DFT results

- monoclinic Sc5Nb2O12 in C2/m, ε_biax = -1% in the (100) plane: r2SCAN volume 11.4 Å3/atom
- cubic CdRhNiSn in F-43m: r2SCAN ρ 10.35 g cm⁻³, average nearest-neighbor distance 2.735 angstrom, lattice parameter a 6.317 angstrom, avg. NN distance at the Sn site (8 neighbors) 2.735 angstrom
- tetragonal Au2InAg2Sb in P-4m2: PBEsol N(E) within ~0.2 eV of EF 0.350 states/eV per atom, orientationally averaged unscreened plasma frequency 5.759 eV, unscreened plasma energy in the basal plane 5.998 eV, c-axis Drude plasma frequency 5.247 eV, direction-averaged ρλ 14.26 10⁻¹⁶ Ω m², in-plane ρλ product 13.10 10⁻¹⁶ Ω m²
- tetragonal Cu2GaSbSe4 in I-42m: CAM-B3LYP calculated lowest direct bandgap 3.516 eV